Calculated properties

Task: estimate the ωB97M-V/SMD//B3LYP-D4 result for the second transition state in the aqueous cleavage of the Hf-N bond of Hf(OH)3-NHHf(OH)3 (a cluster model of the oxidised surface of a nitride of Hf) by H2O2 (keeping its O-O bond) (3 further explicit waters, etchant at 1 mol/L, a path on which the metal first binds the new group; at this point: Hf-O forms and H transfer).
Answer: Wiberg index of the scissile Hf–N bond to the leaving group 0.38, q$_{IAO}$(central Hf) 1.66 e, q$_{IAO}$(leaving N) -0.98 e and Wiberg index of the developing Hf···O bond 0.43

Task: estimate the ωB97M-V/SMD//B3LYP-D4 result for the first transition state in the aqueous cleavage of the Hf-N bond of Hf(OH)3-NHHf(OH)3 (a cluster model of the oxidised surface of a nitride of Hf) by HCl (3 further explicit waters, etchant at 1 mol/L, its parts already together, a path on which the metal first binds the new group; at this point: Hf-Cl forms).
Answer: Wiberg index of the scissile Hf–N bond to the leaving group 0.56, q$_{IAO}$(central Hf) 1.78 e, q$_{IAO}$(leaving N) -0.97 e and Wiberg index of the developing Hf···Cl bond 0.17